Task: estimate the LAK on r²SCAN geometries result for Zn2SnO4 (P4122) with Zr at 3.1×10²¹ cm⁻³ on 12.5% of Zn sites (periodically repeated neutral dopants, site with 4 O neighbors and point symmetry 1, r2SCAN lattice constants of the pristine host, no SOC) (remark: not checked against measurements; the host is distorted throughout the cell; another form is close in energy, and other methods may prefer it).
Answer: shift on doping of the lowest level into which the valence band edge splits -0.213 eV, spectral weight of the lowest level into which the valence band edge splits 16 %, shift on doping of the second-lowest level into which the valence band edge splits -0.042 eV, spectral weight of the second-lowest level into which the valence band edge splits 23 %, shift on doping of the third-lowest level into which the valence band edge splits 0.036 eV and spectral weight of the third-lowest level into which the valence band edge splits 26 %

Task: estimate the HSE06 on r²SCAN geometries result for 4H-SiC (P63mc) with Mn on 2.78% of the Si sites (1.3×10²¹ cm⁻³) (periodic array of neutral dopants, site beside 4 C (quasi-cubic), at the undoped r2SCAN lattice, site symmetry 3m, no spin-orbit coupling) (remark: not checked against measurements; another form is close in energy, and other methods may prefer it).
Answer: shift on doping of the lowest level into which the valence band edge splits (majority spin) -0.131 eV, spectral weight of the lowest level into which the valence band edge splits (majority spin) 82 %, shift on doping of the second-lowest level into which the valence band edge splits (majority spin) 1.734 eV and spectral weight of the second-lowest level into which the valence band edge splits (majority spin) 12 %